Calculated properties

LAK on r²SCAN geometries predicts that a Zn atom (bonded to 4 O at 1.87 to 2.09 Å) in amorphous In-Zn oxide (In:Zn = 1:2) (defect-free, quenched sample 6) (remark: such values missed their lab check; a learned potential made the glass) has an electric quadrupole interaction constant C_Q(⁶⁷Zn) of 27.1 MHz. LDA gives a parallel bilayer of GaSe-type AlSe on PtSe2 sliding from AbC AbbA to AbC BccB stacking (anion positions in capital letters, lowest plane first, strained to remove the lattice mismatch) (remark: not checked against measurements; the LDA lacks long-range dispersion) an interlayer binding energy (in AbC AbbA stacking) of 10.35 meV/Å².